## the reaction SiCl4* → SiCl3* + Cl* on Co/Si-terminated CoSi(100) precovered with 13.7 Si per nm², 1.17 nm² cell
optB88-vdW//rev-vdW-DF2 results
remark: the same calculation in rev-vdW-DF2 missed its lab check on clean surfaces' barriers; the saddle is mainly another motion than the bond's breaking; it binds differently on the clean surface
ETS(covered) − ETS(clean), both relative to the gas phase: 0.17 eV

## reaction Cu(CF2C(O)CHC(CF3)O)(cod)* → Cu(CF2C(O)CHC(CF3)O)* + cod* on Al/Cu-terminated η2-CuAl(001) (axes b < c < a), cod: 1,5-cyclooctadiene
RPBE//rev-vdW-DF2 results
remark: only an estimate, as no saddle converged
Ea from the adsorbed reactant: 0.92 eV

## BAs (F-43m) at 6.25% C occupancy of the B site (2.3×10²¹ C atoms per cm³), periodic array of neutral dopants, at the undoped r2SCAN lattice, no spin-orbit coupling
r²SCAN results
remark: not checked against measurements
εF − εc for the undoped host with a jellium background at matched electron concentration: 0.442 eV

## InAlP2 in P-4m2, arsenic on the indium site
HSE results
remark: a charge may not be stable
ε(0/1-) − Ev: 2.12 eV
Ec − ε(0/1-): 0.15 eV
ε(1-/2-) − Ev: 2.13 eV
Ec − ε(1-/2-): 0.13 eV

## bare amorphous-InGaZnO4 surface, band of the antisymmetric deformation of CH3 bonded to Ga (2 modes per cell) at the reacting site after the step AlMe2* → AlMe* + Me* (earlier: AlMe3 monomer dissociates at its bond to Me), 1.2 nm² cell
GGA-PBEsol results
remark: not checked against measurements; one small patch, and a learned potential made the glass; the product may have lower forms; rough, from few k-points
in-plane infrared intensity Ix + Iy per cell: 1.6 km/mol

## rutile TiO2 in P42/mnm, magnesium on the titanium site
DD-RSH-CAM results
ε(0/2-) − Ev: 0.94 eV

## the reaction Rh(hfac)(CO)2* + H* → Rh(CO)2* + Hhfac* on Rh(211), Hhfac: hexafluoroacetylacetone (enol), hfac: hexafluoroacetylacetonate
harmonic transition-state theory on rev-vdW-DF2 results
remark: this method missed its lab check on barriers; only an estimate, as no saddle converged
log10 k_fwd (s⁻¹ per site, unit coverages) at 200 °C: 4.4
log10 k_fwd (s⁻¹ per site, unit coverages) at 300 °C: 5.9
log10 k_fwd (s⁻¹ per site, unit coverages) at 400 °C: 7.0
base-10 logarithm of the per-site reverse rate constant in s⁻¹ at 300 °C and unit coverages: 5.2

## shorted thin-film capacitor of wurtzite-structured Zn0.67Mg0.33O(0001) with N-terminated VN(111) as top and bottom electrodes, 8 cation planes thick, ordered alloy with zigzag chains of the rarer cation, rock-salt VN strained to fit the film, abrupt single-domain model
PBEsol with a finer k-mesh on r²SCAN+rVV10 geometries results
remark: the same calculation in HSE06 missed its lab check; an electrode reconstructed; a band edge may be pinned at the Fermi level
electron injection barrier at the electrode from which the polarization points away: 0.05 eV
electron barrier Φe at the interface with positive bound polarization charge: 0.44 eV
Φp (P pointing away from the interface): 1.57 eV
hole barrier height for polarization directed toward the interface: 1.18 eV

## interstitial O near the interface of SiO2 on Si0.5Ge0.5(001) strained to Si, 1.7 Å into the Si0.5Ge0.5 from interface 1, bonded to 2 Si at charge 0, bonded to 3 Si at charge -2
TASK results
remark: one site in one model; one charge is only metastable; its depth differs with its charge; the same calculation in HSE06 missed its lab check
(0/-1) charge transition level above the VBM of Si0.5Ge0.5: 4.74 eV
(0/-2) charge transition level above the VBM of Si0.5Ge0.5: 2.56 eV

## Br-modified a-HfO2 (O → 2 Br, 2.5 per nm²), initially bare, recoil ejection of HfBr from the surface, kick along the outward normal to the group HfBr as a whole with ligands that it shared with its neighbours, which has 3 Hf-O, 3 Hf-Br and 1 Br-Hf bonds to the surface and whose Hf lies 1.62 Å below the highest atom, 1.19 nm² cell at 0 K, one trajectory after a recoil of 20.29 eV
r²SCAN molecular dynamics results
remark: a learned potential made the glass
θ of ejected HfBr4 (from the normal, on clearing the surface): 13 degrees
lateral kinetic energy of HfBr4 as it clears the surface: 0.15 eV
KE_rot + KE_vib of HfBr4 as it clears the surface: 3.26 eV
kinetic energy of the substrate when the HfBr4 group clears the surface: 2.05 eV
greatest atomic displacement in the substrate at the instant the recoiling HfBr4 escapes: 2.48 Å

## RuSi in Pm-3m, in shear on (112) along [11-1], other stresses relaxed
r²SCAN results
remark: this method missed its lab check; in r2SCAN an instability sets in before the peak
ideal shear strength (ISS) taken as the first peak in true stress: 19.7 GPa
normalized ideal shear strength τ_max/G: 0.153

## elementary step cyclo[CCCH2CH2CCH(O)CH2CH2]* + O* -> cyclo[CCCH2CH2CH(O)CCH2CH]* + OH* on the Ir(100) surface
harmonic transition-state theory on RPBE//rev-vdW-DF2 results
log10 k_fwd (s⁻¹ per site, unit coverages) at 200 °C: -4.6
log10 k_fwd (s⁻¹ per site, unit coverages) at 300 °C: -1.5
log10 k_fwd (s⁻¹ per site, unit coverages) at 400 °C: 0.7
base-10 logarithm of the per-site reverse rate constant in s⁻¹ at 300 °C and unit coverages: -3.5

## silanol-terminated SiO2 (α-cristobalite, (101) face) with 4.9 single ≡Si–OH sites per nm², Cl atom (in Cl3HOTa; bonded to Ta; Cl-Ta 2.26 Å) of the adsorbed product of the step O-TaCl4* + H2O → O-TaCl3(OH)* + HCl (earlier: TaCl5 binds at O-H and loses Cl as HCl), coverage 0.61 per nm²
PBEsol ΔSCF on r²SCAN+rVV10 geometries results
remark: not checked against measurements; the product may have lower forms
Cl 2p3/2 core-level shift vs. the mean of the 5 Cl atoms bonded to Ta in gas-phase TaCl5: -0.50 eV

## monoclinic ZrO2 in P21/c, interstitial Zr, net spin 0 μB at charge 0 and 1 μB at charge -1, in a metastable form at charge 0
r²SCAN results
ΔQ in the one-dimensional configuration coordinate diagram (0/-1): 7.10 amu^½ Å
maximum ionic displacement between the 0 and -1 charge states: 0.63 Å

## HfZrO4 in Pc, silicon on the hafnium site neighboring tantalum on the hafnium site, polar orthorhombic phase, Hf and Zr in alternate (001) planes, charge 0, spin 1/2, about C1 symmetry, nucleus: O with 1 Ta at 2.10 Å, 2 Zr at 2.15 to 2.20 Å and 1 Hf at 2.26 Å, 2.1 Å from the atom with the most spin
r²SCAN on HSE06 geometries results
remark: this charge is never the stable one; the sign means little, as η is near 1
electric quadrupole interaction constant eQV_zz/h of O-17: 0.80 MHz

## gas-phase dissociative electron attachment e⁻ + LaEt3 → LaEt2⁻ (rearranged) + C2H5
r²SCAN-D4//ωB97X-D3(BJ) results
remark: not checked against measurements
minimum energy thermochemically required for the reaction at 0 K: 1.95 eV